Calculated properties

Q: What does LC-ωPBE-D3(BJ)/SMD//B3LYP-D4 give for the oxidation by aqueous H2SO5 of the Si–Si bond in silicon modeled as a Si(SiH3)3–SiH3 cluster (1 mol dm⁻³ preassociated etchant, 3 further water molecules treated explicitly, oxidation in one elementary step) (remark: this method missed its lab check; the change with temperature is unreliable)?
A: The per-bond log10 TST rate (rate in s⁻¹) for 1 M preassociated etchant at T = 80 °C is -10.4 and the per-bond log10 TST rate (rate in s⁻¹) for 1 M preassociated etchant at T = 130 °C is -8.7.

Q: What does LC-ωPBE-D3(BJ)/SMD//B3LYP-D4 give for cleavage of Si-O in Si(CF3)(OH)2-OSiH3 by F⁻ in water, Si(CF3)(OH)2-OSiH3 being a cluster model of either a low-k film or a silane monolayer (with 3 extra explicit water molecules and 1 M etchant, via an associative route) (remark: this method missed its lab check; the change with temperature is unreliable)?
A: The log10 of the Eyring rate constant per bond (s⁻¹) at 80 °C and 1 M etchant is 0.6.

Q: What does ωB97M-V/C-PCM//B3LYP-D4 give for the aqueous cleavage of the Si-O bond of Si(OH)2-O in the ring Si(OH)2O(SiH2O)3 (a cluster model of SiO2) by F⁻ with NH4⁺ (associative reaction path, 1 M etchant as a preformed complex, 3 added explicit waters) (remark: this method missed its lab check; the change with temperature is unreliable)?
A: The per-bond log10 TST rate (rate in s⁻¹) for 1 M preassociated etchant at T = 80 °C is 2.0.

Task: estimate the r2SCAN-D4/SMD//B3LYP-D4 result for the aqueous oxidation of the Si-H bond of Si(SiH3)2F-H (a cluster model of silicon) by H2O2 with HCl (3 further explicit waters, etchant at 1 mol/L, its parts already together, multistep oxidation) (remark: this method missed its lab check; the change with temperature is unreliable).
Answer: per-bond log10 TST rate (rate in s⁻¹) for 1 M preassociated etchant at T = 80 °C 0.2